formula, space group, theory, mean atomic volume [Å^3/atom]
Cd2Mg2S3Se, No. 160, DFT (LDA), 23.8
Zr3Ir2PdAl3, No. 189, OFR2, 17.2